Rh$_{5}$Ga$_{2}$Si (space group Pbam) by r²SCAN → Rh–Si nearest-neighbor distance 2.37 Å, Rh–Ga nearest-neighbor distance 2.50 Å
Hf3NiGe3 (space group C2/m) by r²SCAN → Ni–Ge nearest-neighbor distance 2.30 Å, nearest-neighbour Ge–Ge distance 2.58 Å, Hf–Ge nearest-neighbor distance 2.67 Å
K2OsBr2Cl4 (space group C2/m) by r2SCAN+rVV10 → Os–Cl nearest-neighbor distance 2.32 Å, Os–Br nearest-neighbor distance 2.51 Å, K–Cl nearest-neighbor distance 3.26 Å
V$_{7}$Au (space group Pm-3) by r²SCAN → nearest-neighbour V–V distance 2.32 Å, V–Au nearest-neighbor distance 2.70 Å
GdMgFe2O6 (space group P1) by r2SCAN+U → Fe–O nearest-neighbor distance 1.86 Å, Mg–O nearest-neighbor distance 2.09 Å, Gd–O nearest-neighbor distance 2.26 Å
TiTa$_{2}$Nb$_{5}$ (space group I4/mmm) by r²SCAN → Ta–Nb nearest-neighbor distance 2.84 Å, nearest-neighbour Nb–Nb distance 2.86 Å, Ti–Nb nearest-neighbor distance 2.86 Å
Sr$_{3}$ScRu$_{2}$O$_{9}$ (space group P-3m1) by r²SCAN → Ru–O nearest-neighbor distance 1.92 Å, Sc–O nearest-neighbor distance 2.05 Å, Sr–O nearest-neighbor distance 2.80 Å
Cs3LiSc2Cl9 (space group P-3m1) by r2SCAN+rVV10 → Sc–Cl nearest-neighbor distance 2.49 Å, Li–Cl nearest-neighbor distance 2.59 Å, Cs–Cl nearest-neighbor distance 3.58 Å